Computed values

Formula; Symmetry; System; Theory; Result
(100) tetragonal CoRuCaAs₂ surface; I4̄m2; 5.9 Å thick; PBEsol; "mean distance to the nearest neighbour 2.457 Å; distance between the film's outermost nuclei 4.200 Å; shortest distance between two atoms 2.253 Å"
CuPt₂; -; (0001)-oriented film, ca. 13 Å thick, outermost platinum exchanged for gold; PBEsol; "mean distance to the nearest neighbour 2.645 Å; height between the outermost atoms 11.00 Å; distance from a replaced site to the nearest atom of the rest of the film 2.703 Å"
(112̄0) hexagonal Zn₄RhIrSi₂ surface; P6̄m2; 6.0 Å thick; r2SCAN; "mean distance to the nearest neighbour 2.409 Å; distance between the film's outermost nuclei 4.034 Å; shortest distance between two atoms 2.220 Å"
CoPt8; I4/mmm; (110) surface, 5.8 Å film; r2SCAN; "mean distance to the nearest neighbour 2.671 Å; distance between the film's outermost nuclei 3.727 Å; shortest distance between two atoms 2.669 Å"
CaP3; C2/m; (110) surface, 10.6 Å film; r2SCAN; "mean distance to the nearest neighbour 2.354 Å; distance between the film's outermost nuclei 9.524 Å; shortest distance between two atoms 2.123 Å"
(100) monoclinic AlAu₂Ca₂ surface; C2/c; 4.9 Å thick; r2SCAN; "mean distance to the nearest neighbour 2.732 Å; distance between the film's outermost nuclei 3.031 Å; shortest distance between two atoms 2.596 Å"
Al₄Ni₂RhIr; -; (112̄0)-oriented film, approx. thickness: 8 Å, orientation: {110} (parent cubic basis), substitution: Ga for outermost Al; PBEsol; "mean distance to the nearest neighbour 2.486 Å; height between the outermost atoms 6.590 Å; distance from a replaced site to the nearest atom of the rest of the film 2.542 Å"
(100) tetragonal Al₂Pt₂Ba surface; P4/nmm; 6.6 Å thick; r2SCAN; "mean distance to the nearest neighbour 2.653 Å; distance between the film's outermost nuclei 4.879 Å; shortest distance between two atoms 2.462 Å"
(010) monoclinic MoZr₃C₂N₂ surface; Cm; 6.4 Å thick; r2SCAN; "mean distance to the nearest neighbour 2.073 Å; distance between the film's outermost nuclei 4.840 Å; shortest distance between two atoms 1.924 Å"
(010) orthorhombic Cu₂BaTe₂ surface; Pnma; 4.4 Å thick; HSE06; "mean distance to the nearest neighbour 2.693 Å; distance between the film's outermost nuclei 3.056 Å; shortest distance between two atoms 2.559 Å"
(110) tetragonal CrNdO₄ surface; I4₁/amd; 5.1 Å thick; PBEsol; "mean distance to the nearest neighbour 1.788 Å; distance between the film's outermost nuclei 4.457 Å; shortest distance between two atoms 1.659 Å"
(101) ThCr2Si2-type Rh₂SrAs₂ surface; -; 19.1 Å thick; r2SCAN; "mean distance to the nearest neighbour 2.575 Å; distance between the film's outermost nuclei 18.21 Å; shortest distance between two atoms 2.347 Å"
(110) monoclinic Ru₂Mo surface; C2/m; 10.5 Å thick; r2SCAN; "mean distance to the nearest neighbour 2.540 Å; distance between the film's outermost nuclei 9.752 Å; shortest distance between two atoms 2.405 Å"
Au3In5Sn; Imm2; (100) surface, 9.2 Å film; r2SCAN; "mean distance to the nearest neighbour 2.819 Å; distance between the film's outermost nuclei 7.346 Å; shortest distance between two atoms 2.760 Å"
(100) tetragonal GaRb₄I₅ surface; I4; 22.5 Å thick; r2SCAN; "mean distance to the nearest neighbour 3.423 Å; distance between the film's outermost nuclei 22.04 Å; shortest distance between two atoms 2.944 Å"
(100) tetragonal InCo₂Ti₂ surface; P4/mbm; 10.5 Å thick; r2SCAN; "mean distance to the nearest neighbour 2.482 Å; distance between the film's outermost nuclei 8.918 Å; shortest distance between two atoms 2.352 Å"